First-principles data

formula & symmetry & system & functional & calculated band gap [eV] \\
\hline
Hf2Au2InGa & R3m & (1,1) superlattice & WC & 0.44 \\